{"formula": "La substituting for Hf at the 180° domain wall on (010) in ferroelectric orthorhombic (Pca2_1) Hf0.5Zr0.5O2", "case": "with the tetragonal pattern kept and the polar layers in register, cations ordered in planes that alternate along c, at +1% biaxial strain across the polar axis, charge -1, defect at (0, 0, 0) of the non-polar parent's cell, one defect per 53 Å² of wall, wall moving with oxygen staying in its cation tetrahedron", "xc": "LDA on r2SCAN+rVV10 geometries", "remark": "not checked against measurements; uncorrected for its images' field, which can attract the wall; may be far too low, as this method favours a form midway through the step", "barrier for the wall to step through the defect (easier direction) [eV]": 0.013, "barrier for the wall to step through the defect (harder direction) [eV]": 0.354}
{"formula": "F_O substitutional defect at the 180° DW on (100) in tetragonal BaTiO3", "case": "with a and b clamped to SrTiO3, charge +1, defect at (0.5, 0.5, 0) of the non-polar parent's cell, one defect per 65 Å² of wall, wall moving held flat", "xc": "HSE06 on r2SCAN+rVV10 geometries", "remark": "not checked against measurements; the defect partly reverses its neighbours; uncorrected for its images' field, which can attract the wall; may not be converged with the cell's length", "barrier for the wall to step through the defect (easier direction) [eV]": 0.212, "barrier for the wall to step through the defect (harder direction) [eV]": 0.212, "highest overall climb for the wall to pass the defect (easier direction) [eV]": 0.468, "highest overall climb for the wall to pass the defect (harder direction) [eV]": 0.468}
{"formula": "Sc_Ga at the 180° (11-20) domain wall in wurtzite GaN", "case": "the armchair inversion boundary, charge 0, one defect per 114 Å² of wall, wall moving held flat", "xc": "LDA on r2SCAN+rVV10 geometries", "remark": "not checked against measurements", "barrier for the wall to step through the defect (easier direction) [eV]": 2.071, "barrier for the wall to step through the defect (harder direction) [eV]": 2.071, "highest overall climb for the wall to pass the defect (easier direction) [eV]": 2.428, "highest overall climb for the wall to pass the defect (harder direction) [eV]": 2.437, "barrier for the same area of wall without the defect [eV]": 2.277}
{"formula": "B dopant on the Zn sublattice at the (213̄0)-plane 180° domain wall in wurtzite ZnO", "case": "IDB*-type boundary kinked every 2½ cells, advancing by displacement of its kinks, defect in the +1 charge state, 89 Å² of wall per defect", "xc": "LDA on r2SCAN+rVV10 geometries", "remark": "not checked against measurements; uncorrected for its images' field, which can attract the wall", "barrier for the wall to step through the defect (easier direction) [eV]": 0.625, "barrier for the wall to step through the defect (harder direction) [eV]": 0.633, "highest overall climb for the wall to pass the defect (easier direction) [eV]": 0.724, "highest overall climb for the wall to pass the defect (harder direction) [eV]": 0.725}
{"formula": "Ba_Al at the 180° (11-20) domain wall in wurtzite AlN", "case": "the armchair inversion boundary, charge -1, one defect per 107 Å² of wall, wall moving held flat", "xc": "HSE06 on r2SCAN+rVV10 geometries", "remark": "not checked against measurements; uncorrected for its images' field, which can attract the wall", "barrier for the wall to step through the defect (easier direction) [eV]": 2.090, "barrier for the wall to step through the defect (harder direction) [eV]": 2.090, "highest overall climb for the wall to pass the defect (easier direction) [eV]": 2.487, "highest overall climb for the wall to pass the defect (harder direction) [eV]": 2.487}